Crystal, Case, Functional, Remark, Result
the gas-phase ion-pair formation e⁻ + GeBrI3 → GeBrI2⁺ + I⁻ + e⁻, -, B2GP-PLYP-D3(BJ)//ωB97X-D3(BJ), not checked against measurements, thermochemical threshold energy at 0 K 7.14 eV
the gas-phase dissociation PbOF⁺ → PbF + O⁺, -, ωB97M-V//ωB97X-D3(BJ), not checked against measurements; a ground state's spin is unsure, dissociation energy at 0 K 6.69 eV
gas-phase dissociative electron attachment e⁻ + HfCp2Me2 → HfCp2Me + CH3⁻, -, B2GP-PLYP-D3(BJ)//ωB97X-D3(BJ), not checked against measurements, thermochemical threshold energy at 0 K 2.96 eV
β-Si₃N₄(0001) surface with 6.0 NH₂ and 6.0 NH groups per nm², "etch step (*N)2(*NH)Si(NH2) + H2O(g) → (*N)2Si(NH2)(OH)···*NH2 (H2O adding across the Si-N back bond (to *NH)), surface area of 1.50 nm² per cell", ωB97M-V//r2SCAN+rVV10, not checked against measurements, adsorption energy before reaction (negative if bound) -0.39 eV; reaction energy (from the separated reactants to the product) 1.05 eV
amorphous TiO₂ with 4.1 OH per 100 Å² of surface, "reaction Hf(NO3)4 → Hf(NO3)3* + NO3*, A = 1.46 nm² per cell", r2SCAN+rVV10, not checked against measurements; one patch of a glass that a learned potential made, "reaction energy (from the separated reactants to the adsorbed products, with the surface annealed) -1.74 eV"
amorphous Ga-Zn-O with Ga:Zn = 2:1, "O atom (bonded to 2 Ga and 2 Zn; 2.88 Å from the defect) at an O vacancy holding one H (charge -1; as H on metal; the missing O was bonded to 2 Ga and 1 Zn; nearest metals Ga at 1.4 Å, Zn at 1.5 Å, Ga at 2.1 Å, Zn at 3.1 Å and Ga at 3.3 Å)", r²SCAN, "such values missed their lab check; a learned potential made the glass; metals trap two of the electrons, and in HSE06 such forms are almost never as stable as charge +1", quadrupole coupling C_Q of ¹⁷O 3.38 MHz; field-gradient asymmetry η 0.83
polar orthorhombic (Pca21) HfO2 with Y on 3.12% of the cation sites and Ta on 3.12% of the cation sites, "stress-free, one quasi-random Hf30YTaO64 cell", PBEsol, -, mean static permittivity (at fixed strain) 22.6; static permittivity along the long axis a (at fixed strain) 20.2; static permittivity along b (at fixed strain) 25.1; static permittivity along the polar axis c (at fixed strain) 22.6
amorphous form of InGaZnO₄, "In atom (bonded to 6 O at 2.11 to 2.33 Å), melt-quench model no. 4, without defects", HSE06 on r2SCAN geometries, "such values missed their lab check, which had only other elements; a learned potential made the glass", quadrupole coupling C_Q of ¹¹⁵In -160 MHz